First-principles data

| Crystal | Space group | Method | Result |
|---|---|---|---|
| Ba₇I₂Cl₁₂ | P6̄, No. 174 | r²SCAN+rVV10 | occupation n_5p per Ba atom 6.0; band center ε_5p − E_VBM of occupied Ba states -10.96 eV; occupation n_5p per I atom 5.7; band center ε_5p − E_VBM of occupied I states -0.40 eV; occupation n_3p per Cl atom 5.8; band center ε_3p − E_VBM of occupied Cl states -1.60 eV |
| Cs₃NaSi₄ | Cmcm, No. 63 | r²SCAN shifted to the HSE06 gap | index of refraction for a-polarized light (589 nm) 3.35; RI at 589 nm (along b) 3.27; nc(589 nm) 3.17 |
| Ca₃NbN₃ | Cmcm, No. 63 | r²SCAN shifted to the HSE06 gap | index of refraction for a-polarized light (589 nm) 2.76; RI at 589 nm (along b) 2.64; nc(589 nm) 1.27 |
| LaCu6Ge2 | P4/mmm | r2SCAN | Vzz(La) 2.31 ×10²¹ V/m²; asymmetry parameter η of the La EFG tensor 0.00; magnitude of CQ(La) 11.5 MHz; highest zero-field quadrupole resonance frequency of the La nuclei 2.46 MHz; Vzz(Ge) 9.58 ×10²¹ V/m²; asymmetry parameter η of the Ge EFG tensor 0.00 |
| NaPrP₂S₆ | P2₁/c, No. 14 | r²SCAN shifted to the HSE06 gap | RI at 589 nm (along b) 2.39; index of refraction at 8° to the a-axis for a wavelength of 589 nm 2.41; 589 nm index of refraction with vibration direction nearly normal to (001) 2.50 |
| Sc3PoI7 | P3m1 | r²SCAN+rVV10 | cell volume per atom 36.6 Å³ per atom |
| Sr₂Pt₃GaGe₄ | P4̄m2, No. 115 | r2SCAN | N_4d(EF) of Sr in states/(eV·Sr atom) 0.33; N_5d(EF) of Pt in states/(eV·Pt atom) 0.26; N_4s(EF) of Ga in states/(eV·Ga atom) 0.087; N_4p(EF) of Ga in states/(eV·Ga atom) 0.19; N_4s(EF) of Ge in states/(eV·Ge atom) 0.055; N_4p(EF) of Ge in states/(eV·Ge atom) 0.37 |
| Ca3ZnCoO6 | C2/c | r²SCAN+U | bulk modulus B 139 GPa |
| C11H17N5S2 | P-1 | r²SCAN+rVV10 | electron band mass 10.00 m_0 |
| Hf₆CuP₂ | P6̄2m, No. 189 | r2SCAN | DOS at EF with SOC 0.66 per eV per atom; cohesive energy with SOC 5.93 eV atom⁻¹ |
| La2WO6 | P2/c | HSE06 | theoretical Eg (direct) 4.76 eV; theoretical E_gap with SO coupling 4.68 eV; theoretical minimum direct band gap with spin-orbit coupling 4.71 eV |
| La2Zn5In | Cmcm | r2SCAN | CIE 1976 lightness 80; CIELAB a* (+ red, − green) 0.00; CIE b* -1; C*ab 1 |
| KC4O3SF9 | P-1 | r²SCAN+rVV10 | theoretical E_gap 6.28 eV |
| HgGaAlS₄ | I4̄, No. 82 | HSE06 | theoretical Eg (direct) 2.85 eV; theoretical E_gap with SO coupling 2.82 eV; theoretical minimum direct band gap with spin-orbit coupling 2.82 eV |
| C₂₄H₂₄O₁₈Yb₂ | P1̄, No. 2 | r²SCAN+rVV10 | C24 -4.2 GPa; C25 1.0 GPa; C26 -7.9 GPa; C34 -14.6 GPa; C35 10.4 GPa; C36 -15.0 GPa |
| TiMo2Te6 | C2/m | r²SCAN+rVV10 | absorption cross section per unit volume of a small sphere in water from 400 to 700 nm 8.5 μm²/μm³; absorption cross section per unit volume of a small sphere in water from 700 to 1350 nm 4.9 μm²/μm³ |